{"formula": "AgAl2Te4 (silver aluminum telluride)", "sg": "P-42m, no. 111", "case": "neutral interstitial tellurium, 28-atom cell, from the pure elements", "xc": "optB88-vdW", "remark": "doubtful: it includes the strain energy of another functional's geometry", "defect formation energy [eV]": 0.93}
{"formula": "PdSe2 (palladium selenide)", "sg": "P2_1/c, no. 14", "case": "palladium-site cobalt, 1 in 12", "xc": "LDA", "calculated HOMO-LUMO energy gap ΔE_HL [eV]": 0.000}
{"formula": "Au-Ag-Cu-In compound AuAgCuIn3", "sg": "C2/m, no. 12", "xc": "GGA-PBEsol", "minimum optical phonon frequency ω_min at the Γ point (imaginary modes negative) [cm^-1]": 20.21}
{"formula": "GaAlP2 (gallium aluminum phosphide)", "sg": "C2, no. 5", "case": "aluminum-site mercury (site 2 of 3), 1 in 9", "xc": "WC", "remark": "doubtful: it includes the strain energy of another functional's geometry", "energy of substitution [eV]": 2.27}